Computed values

Q: What does r²SCAN+rVV10 give for an O atom (in C3H9O5Si; bonded to C and Si; accepting an H bond from O; one of 2 alike) of the adsorbed product of the step O-SiMe(OMe)2* + O3 → O-Si(OMe)2(OOOMe)* (earlier: SiMe(OMe)3 binds at O-H and loses OMe as MeOH) on low-cristobalite SiO2 (101) facet terminated by single silanols at 4.9/nm² (at a coverage of 0.61/nm²) (remark: the product may have lower forms)?
A: The bonded O–C distance is 1.44 Å, the bonded O–Si distance is 1.62 Å, the d(H···A) of the H-bond accepted from O is 1.73 Å and the Δz above the uppermost heavy atom of the adsorbate-free surface is 1.2 Å.

Task: estimate the r²SCAN+rVV10 result for an O atom (bonded to C, and to Hf of the surface; accepting an H bond from O) of intact adsorbed hexafluoroacetylacetone (enol) on amorphous HfO2 surface with F at an areal density of 6.7 atoms/nm² (at a coverage of 0.84/nm²) (remark: one small patch, and a learned potential made the glass; the surface is metastable, as it has a lower form; a bond of the surface opens).
Answer: bonded O–C distance 1.36 Å, adsorbate–substrate bond distance d(O–Hf) 2.07 Å, d(H···A) of the H-bond accepted from O 1.82 Å and Δz above the uppermost heavy atom of the adsorbate-free surface -1.5 Å